Simulation summary

Within PET-OMat-S (machine-learned potential), hexagonal YZrPt₄Al₂ in P6̄m2, hexagonal is found to have a softest optical mode frequency at q = 0 (negative if unstable) of 62.90 cm⁻¹.
Within PBEsol, BaAg2SeTe in P3m1 is found to have a softest optical mode frequency at q = 0 (negative if unstable) of 30.69 cm⁻¹.